Simulation summary

Calculations on Fr3CuAg2Bi2 (space group C2/m) (C2/m atomic arrangement with 33% mixed pairs) with HSE12 (remark: doubtful: it includes the strain energy of another functional's geometry) yield an energy relative to the C2/m order with 67% unlike pairs of -1.318 meV/atom.